Calculated properties

Compound, Space group, System, Theory, Remark, ⁴⁵Sc isotropic hfc constant [MHz], Anisotropic hyperfine constant b of ⁴⁵Sc (A∥ = a + 2b) [MHz]
rock-salt magnesium monoxide, -, "Sc–vacancy defect pair (Sc_Mg–v_Mg), charge +2, spin 3/2, about C2v symmetry, nucleus: Sc with 6 O at 2.05 to 2.17 Å, part of the defect, 3.57 Å from the atom with the most spin", HSE06, transition-metal guests' couplings missed their lab check, -0.18, 0.16
wurtzite AlN, P63mc, "Sc on Al's site next to a vacancy of N, charge -1, spin 1, about Cs symmetry, nucleus: Sc with 3 N at 2.11 to 2.16 Å, part of the defect and with the most spin", HSE06, "transition-metal guests' couplings missed their lab check; the orbital term is left out, and may be large", 10.4, 5.56
4H-carborundum, No. 186, "Sc–Sc defect pair (Sc_Si–Sc_Si), 4H polytype, charge -1, spin 1/2, on the quasi-cubic site of Si and the quasi-cubic site of Si, about C1 symmetry, nucleus: Sc with 4 C at 2.09 to 2.13 Å, part of the defect, 2.12 Å from the atom with the most spin", PBEsol on HSE06 geometries, transition-metal guests' couplings missed their lab check, -2.83, 6.02
Si2N2O (disilicon dinitride oxide), No. 36, "Sc incorporated on the Si sublattice (Sc_Si), charge +1, spin 1, about C1 symmetry, nucleus: Sc with 1 O at 1.85 Å and 4 N at 1.97 to 2.87 Å, part of the defect, 2.17 Å from the atom with the most spin", DD-PBE0 on HSE06 geometries, transition-metal guests' couplings missed their lab check, -17.9, 1.22
monoclinic ZrO2, P21/c, "Ga on Zr's site next to Sc on Zr's site, charge -1, spin 1/2, about C1 symmetry, nucleus: Sc with 7 O at 2.06 to 2.29 Å, part of the defect, 2.29 Å from the atom with the most spin", DD-PBE0 on HSE06 geometries, transition-metal guests' couplings missed their lab check; this charge is never the stable one, -10.4, 0.36
monoclinic hafnium(IV) oxide, No. 14, "Sc–H defect pair (Sc_Hf–H_i), charge +1, spin 1/2, about C1 symmetry, nucleus: Sc with 7 O at 2.10 to 2.27 Å and 1 H at 2.27 Å, part of the defect, 2.27 Å from the atom with the most spin", DD-PBE0 on HSE06 geometries, transition-metal guests' couplings missed their lab check, -9.76, -0.30
rutile tin(IV) oxide, -, "Sc incorporated on the Sn sublattice (Sc_Sn), charge 0, spin 1/2, about Cs symmetry, nucleus: Sc with 6 O at 2.02 to 2.26 Å, part of the defect, 2.26 Å from the atom with the most spin", HSE06, transition-metal guests' couplings missed their lab check, -10.6, 0.29